First-principles data

clean (100)-oriented TiN surface, reaction Mo(CO)6 → Mo(CO)5* + CO* at a full inhibitor layer of butanethiol (bound by BuSH → C4H9S* + ½ H2; 5.6 per nm²), 1.78 nm² supercell | r2SCAN+rVV10 (remark: not checked against measurements; from a constrained structure, not a true saddle; its electronic state is in doubt; the reference layer relaxed to a lower form) | activation energy Ea referenced to the adsorbed state: 5.08 eV
aminated monoclinic HfO2(001) surface with 3.8 NH2 and 3.8 OH groups per nm² (all in bridging sites), reaction MoCl5 → MoCl4* + Cl*, 1.06 nm² supercell | r2SCAN+rVV10 (remark: this method missed its lab check on barriers; a higher saddle may lie on the way; an unconfirmed saddle; the adsorbed molecule has a nearly broken bond; the saddle may be that of another motion; the slab has a lower form) | activation energy Ea referenced to the adsorbed state: 0.06 eV